First-principles data

When the gas-phase dissociation AgCl(CNMe)⁻ → Ag(CNMe) + Cl⁻ (CNMe: methyl isocyanide) is calculated with ωB97M-V//ωB97X-D3(BJ) (remark: not checked against measurements), the 0 K dissociation energy is 1.60 eV.

When the gas-phase dissociation AlMe2(OPh)⁺ → AlMe2 + OPh⁺ is calculated with ωB97M-V//ωB97X-D3(BJ) (remark: not checked against measurements), the 0 K dissociation energy is 5.22 eV.

We ran ωB97M-V//ωB97X-D3(BJ) on the gas-phase dissociation SFBr⁺ → SF⁺ + Br (remark: not checked against measurements) and found that its 0 K dissociation energy is 2.92 eV.

When the gas-phase dissociation GeCl3(OiPr)⁺ → GeCl2(OiPr) + Cl⁺ is calculated with ωB97M-V//ωB97X-D3(BJ) (remark: not checked against measurements; the ion is at best metastable), the 0 K dissociation energy is 7.01 eV.

We ran ωB97M-V//ωB97X-D3(BJ) on the gas-phase dissociation RhCp(CNMe)⁺ → RhCp⁺ + CNMe (CNMe: methyl isocyanide) (remark: not checked against measurements) and found that its 0 K dissociation energy is 2.45 eV.

We ran ωB97M-V//ωB97X-D3(BJ) on the gas-phase dissociation SnCl2(OiPr)⁺ → SnCl2⁺ + OiPr (remark: not checked against measurements; the ion is at best metastable) and found that its 0 K dissociation energy is 3.24 eV.

When the TeF5⁻ + F dissociation channel of isolated TeF6⁻ is calculated with ωB97M-V//ωB97X-D3(BJ) (remark: not checked against measurements), the 0 K dissociation energy is 2.09 eV.

We ran ωB97M-V//ωB97X-D3(BJ) on the gas-phase dissociation Hf(OMe)4(AsH3)⁻ (rearranged) → Hf(OMe)3(AsH3)⁻ (rearranged) + OCH3 (remark: not checked against measurements) and found that its 0 K dissociation energy is 4.51 eV.

We ran ωB97M-V//ωB97X-D3(BJ) on the gas-phase dissociation Bi(OtBu)⁻ → Bi⁻ + OtBu (remark: not checked against measurements) and found that its 0 K dissociation energy is 2.48 eV.

When the gas-phase dissociation Si(NMe2)3⁺ → Si(NMe2)2⁺ + NMe2 is calculated with ωB97M-V//ωB97X-D3(BJ) (remark: not checked against measurements), the 0 K dissociation energy is 4.66 eV.

We ran ωB97M-V//ωB97X-D3(BJ) on TaOCl2⁻(g) → TaOCl(g) + Cl⁻(g) (remark: not checked against measurements; a ground state's spin is unsure; spin-contaminated; lacks the spin-orbit correction) and found that its 0 K dissociation energy is 3.63 eV.

When the gas-phase dissociation Rh(OAc)⁺ → Rh + OAc⁺ (rearranged) is calculated with ωB97M-V//ωB97X-D3(BJ) (remark: not checked against measurements; a ground state's spin is unsure; an atom's spin-orbit lowering may be too small), the 0 K dissociation energy is 3.56 eV.

When the gas-phase dissociation GaMe(SiMe3)⁺ → GaMe + SiMe3⁺ is calculated with ωB97M-V//ωB97X-D3(BJ) (remark: not checked against measurements), the 0 K dissociation energy is 1.86 eV.

When the gas-phase dissociation Ir(MeCp)(CO)2⁻ → Ir(CO)2⁻ + MeCp is calculated with ωB97M-V//ωB97X-D3(BJ) (remark: not checked against measurements; far from the other functionals), the 0 K dissociation energy is 2.44 eV.

When the gas-phase dissociation SiCl2(OiPr)⁻ → SiCl(OiPr) + Cl⁻ is calculated with ωB97M-V//ωB97X-D3(BJ) (remark: not checked against measurements), the 0 K dissociation energy is 1.68 eV.

We ran ωB97M-V//ωB97X-D3(BJ) on the gas-phase dissociation NiCl2(thf)⁻ → NiCl(thf) + Cl⁻ (thf: tetrahydrofuran) (remark: not checked against measurements) and found that its 0 K dissociation energy is 1.86 eV.

When the SnCl3 + I⁺ dissociation channel of isolated SnCl3I⁺ is calculated with ωB97M-V//ωB97X-D3(BJ) (remark: not checked against measurements), the 0 K dissociation energy is 2.82 eV.

We ran ωB97M-V//ωB97X-D3(BJ) on the gas-phase dissociation LaMe⁻ → La + CH3⁻ (remark: not checked against measurements; an atom's spin-orbit lowering may be too small) and found that its 0 K dissociation energy is 3.15 eV.

When the Ir(CO) + F⁺ dissociation channel of isolated IrF(CO)⁺ is calculated with ωB97M-V//ωB97X-D3(BJ) (remark: not checked against measurements), the 0 K dissociation energy is 12.06 eV.

When the gas-phase dissociation Nb(NtBu)F2⁻ → NbF2⁻ + NtBu is calculated with ωB97M-V//ωB97X-D3(BJ) (remark: not checked against measurements), the 0 K dissociation energy is 5.26 eV.

We ran ωB97M-V//ωB97X-D3(BJ) on the gas-phase dissociation SiF(OMe)3⁺ → Si(OMe)3 + F⁺ (remark: not checked against measurements) and found that its 0 K dissociation energy is 14.52 eV.

When the gas-phase dissociation SiF2(OtBu)⁻ → SiF2 + OtBu⁻ is calculated with ωB97M-V//ωB97X-D3(BJ) (remark: not checked against measurements), the 0 K dissociation energy is 3.07 eV.

We ran ωB97M-V//ωB97X-D3(BJ) on LaBr2(NH2)⁻(g) → LaBr(NH2)(g) + Br⁻(g) (remark: not checked against measurements) and found that its 0 K dissociation energy is 2.52 eV.

We ran ωB97M-V//ωB97X-D3(BJ) on MoO2⁻(g) → MoO(g) + O⁻(g) (remark: not checked against measurements) and found that its 0 K dissociation energy is 6.87 eV.